DFT results

According to MACE-MPA-0 (machine-learned potential), Zr2NiSn [P21/m] (remark: without LO-TO splitting) has a highest phonon wavenumber at q = 0 (without LO–TO splitting) of 180 cm-1.
According to PET-OMAD-S+D3(BJ) (machine-learned potential), Al2Br2SSe [No. 2] (same cell size and shape as Al2SeSCl2) (remark: doubtful: it relaxed to a cell whose proportions differ from the given one's by over 8%; without LO-TO splitting) has a highest phonon wavenumber at q = 0 (without LO–TO splitting) of 487 cm-1.
At the MACE-MPA-0 (machine-learned potential) level, CoMgO2 [No. 123] (remark: not the ground state; without LO-TO splitting) shows a highest phonon wavenumber at q = 0 (without LO–TO splitting) of 363 cm-1.
According to PBEsol, Li3PSe3Te [No. 8] (-0.75% equibiaxial strain in (100)) (remark: without LO-TO splitting) has a highest phonon wavenumber at q = 0 (without LO–TO splitting) of 427 cm-1.
At the PET-MAD-S 1.6 (machine-learned potential) level, AgGaSe2O8 [C2/m] (remark: without LO-TO splitting) shows a highest phonon wavenumber at q = 0 (without LO–TO splitting) of 950 cm-1.
At the MACE-MPA-0 (machine-learned potential) level, CrMoRuZr [No. 99] (remark: without LO-TO splitting) shows a highest phonon wavenumber at q = 0 (without LO–TO splitting) of 197 cm-1.
At the PET-OMAD-S (machine-learned potential) level, CdPb2S4Sn [No. 25] (remark: without LO-TO splitting) shows a highest phonon wavenumber at q = 0 (without LO–TO splitting) of 229 cm-1.
At the r²SCAN level, cristobalite-type GeO2 [No. 92] (remark: without LO-TO splitting) shows a highest phonon wavenumber at q = 0 (without LO–TO splitting) of 948 cm-1. Experimentally, GeO2 (rutile, P42/mnm) has a highest zone-centre phonon of 870 cm⁻¹ (single crystal, B2g, Raman).
At the EAM (force field) level, Ag5Pb [No. 155] (remark: without LO-TO splitting) shows a highest phonon wavenumber at q = 0 (without LO–TO splitting) of 143 cm-1.
At the PET-OMat-S (machine-learned potential) level, Cs2CdSnI6 [Fm-3m] (remark: without LO-TO splitting) shows a highest phonon wavenumber at q = 0 (without LO–TO splitting) of 115 cm-1.
According to PBEsol, AgRhW2 [No. 139] (remark: without LO-TO splitting) has a highest phonon wavenumber at q = 0 (without LO–TO splitting) of 229 cm-1.
At the r²SCAN level, InSbSc2 [No. 166] (remark: without LO-TO splitting) shows a highest phonon wavenumber at q = 0 (without LO–TO splitting) of 227 cm-1.